Computed values

r²SCAN on r²SCAN+rVV10 geometries run on bare Si(100) slab with p(2×2) dimer buckling, adsorbed atomic S, 0.85 nm⁻² coverage finished: adsorbate-induced VL shift vs. the surface before adsorption = 0.05 eV
r²SCAN on r²SCAN+rVV10 geometries run on α-cristobalite SiO2(101) with 4.9 single silanols per nm², adsorbed product of the step O-Mo(NMe2)3* → O-MoH(NMe2)2* + MeN=CH2 (earlier: Mo(NMe2)4 binds at O-H and loses NMe2 as HNMe2), coverage 0.61 per nm² (remark: not fully relaxed in its magnetic state; the product may have lower forms) finished: adsorbate-induced VL shift vs. the surface before adsorption = -0.84 eV
r²SCAN on r²SCAN+rVV10 geometries run on bare m-HfO2(-111) surface, intact adsorbed H2S, 0.76 nm⁻² coverage (remark: at best metastable, as a reacted form is lower) finished: adsorbate-induced VL shift vs. the surface before adsorption = -0.13 eV
r²SCAN on r²SCAN+rVV10 geometries run on pristine (0001) facet of β-phase Si3N4, reacted PH3 (split into PH2 (on Si) and H (on N)), 0.67 nm⁻² coverage (remark: the surface is metastable, as it has a lower form; other products may be lower) finished: adsorbate-induced VL shift vs. the surface before adsorption = -0.11 eV
r²SCAN on r²SCAN+rVV10 geometries run on hydroxylated α-Al2O3 (0001) facet with bridge-bonded OH at a surface concentration of 15.3/nm², adsorbed product of the step Ru(chd)(CO)3 → Ru(chd)(CO)2* + CO (chd = 1,3-cyclohexadiene), 0.73 nm⁻² coverage (remark: the product may have lower forms) finished: adsorbate-induced VL shift vs. the surface before adsorption = 0.42 eV
r²SCAN on r²SCAN+rVV10 geometries run on AlN(0001) with 0.75 ML NH2 and 0.25 ML NH3 together capping every top Al atom, reacted HCl (split into Cl (with no bond to the surface) and H (on N)), 1.00 nm⁻² coverage (remark: the slab has an unscreened polarization field; other products may be lower) finished: adsorbate-induced VL shift vs. the surface before adsorption = 1.70 eV